DFT results

[PBEsol on HSE06 geometries] monoclinic zirconium(IV) oxide, interstitial H complexed with an Al dopant on a Zr site, charge -1, spin 1/2, about C1 symmetry, nucleus: Zr with 7 O at 2.08 to 2.41 Å, with the most spin (remark: hardly checked against measurements for such a metal; this charge is never the stable one; much of the isotropic part may be the PAW potential's error; the isotropic part is numerically unsure by about 3 MHz; the orbital term is left out, and may be large; the isotropic part lacks core polarization): isotropic ⁹¹Zr HFCC = 36.5 MHz